Simulation summary

We ran DFT (PBEsol) on the (010) monoclinic TaNbC$_2$ surface (space group C2/m, #12) (7.9-Å-thick slab) and found that its work function is 3.99 eV.
We ran r2SCAN meta-GGA on the (110) tetragonal Sr$_2$SnBiP$_2$ surface (space group P4mm, #99) (9.4-Å-thick slab) and found that its work function is 3.65 eV.